{"formula": "Cs3KAu2AsP", "sg": "Pm", "case": "+1% biaxial strain in the (001) plane", "xc": "PBEsol", "strain energy [meV atom⁻¹]": 0.334, "mean biaxial stress (tension positive) [GPa]": 0.159}
{"formula": "VZr₂Se₅S", "sg": "Cm, no. 8", "xc": "HSE12s", "remark": "doubtful: the run may have ended in a false, metastable or unconverged electronic or spin state", "calculated electronic band gap [eV]": 0.0}
{"formula": "Sc₂Ge₂Se₇", "sg": "C2/m, no. 12", "xc": "r2SCAN", "mean first-shell distance ⟨R⟩ for the Se site [Å]": 2.365}
{"formula": "Nb₈AsP₇", "sg": "Cmm2, no. 35", "xc": "r²SCAN+rVV10", "average volume per atom [A^3/atom]": 16}
{"formula": "YAgSi", "sg": "P-62m, no. 189", "xc": "OFR2", "average volume per atom [A^3/atom]": 20}
{"formula": "Ca₂NBr", "sg": "R-3m, no. 166", "xc": "PBEsol", "softest optical mode frequency at q = 0 (negative if unstable) [cm-1]": 96.91, "direction-averaged lattice contribution to the thermal conductivity at room temperature [W/m·K]": 4.992, "phonon thermal conductivity κph in the plane normal to c at room temperature [W/m·K]": 5.847, "lattice thermal conductivity κL along c at room temperature [W/m·K]": 3.281, "κl,avg (300 K, no isotope scattering) [W/m·K]": 5.056}
{"formula": "Sr₂MgLi", "sg": "P4mm, no. 99", "xc": "PBEsol", "remark": "doubtful", "Drude ħω_p (c-axis component) [eV]": 2.831}
{"formula": "NiP₂", "sg": "Pnnm, no. 58", "xc": "TM", "DOS near EF (about ±0.2 eV) [states/eV per atom]": 0.241}